First-principles data

1. clean NiSi(010) (Pnma setting, b the shortest axis), C atom (bonded to 3 H and B, and to Ni of the surface) of intact adsorbed BMe3, adsorption density 0.89 nm⁻²: r2SCAN+rVV10 (remark: the thin slab distorts; the surface is metastable, as it has a lower form) shortest C-H bond distance 1.09 Å, max. C-H bond distance 1.14 Å, internuclear distance of the carbon-boron bond 1.62 Å, interatomic distance of the C-Ni bond (adsorbate to substrate) 2.22 Å, z − z(top heavy atom of the adsorbate-free surface) 2.3 Å
2. NH₂/NH-terminated β-Si₃N₄(0001) with 6.0 NH₂ nm⁻² and 6.0 NH nm⁻², C atom (in a molecule with no bond to the surface; bonded to 3 H and N; one of 6 alike) of intact adsorbed HfCp(NMe2)3, adsorption density 0.67 nm⁻²: r2SCAN+rVV10 shortest C-H bond distance 1.09 Å, max. C-H bond distance 1.10 Å, internuclear distance of the carbon-nitrogen bond 1.44 Å, z − z(top heavy atom of the adsorbate-free surface) 5.2 Å
3. amorphous HfO2 with 6.7 OH per nm², C atom (bonded to 3 H and N; one of 2 alike) of intact adsorbed SiH3(NMe2), coverage 0.84 per nm²: r2SCAN+rVV10 (remark: one small patch, and a learned potential made the glass) shortest C-H bond distance 1.09 Å, max. C-H bond distance 1.10 Å, internuclear distance of the carbon-nitrogen bond 1.48 Å, z − z(top heavy atom of the adsorbate-free surface) -0.1 Å
4. amorphous InGaZnO₄ surface with OH at an areal density of 6.9 nm⁻², C atom (bonded to 3 H and C; one of 2 alike) of intact adsorbed ZnEt2, adsorption density 0.43 nm⁻²: r2SCAN+rVV10 (remark: one small patch, and a learned potential made the glass; the surface is metastable, as it has a lower form) shortest C-H bond distance 1.09 Å, max. C-H bond distance 1.10 Å, internuclear distance of the carbon-carbon bond 1.53 Å, z − z(top heavy atom of the adsorbate-free surface) -0.1 Å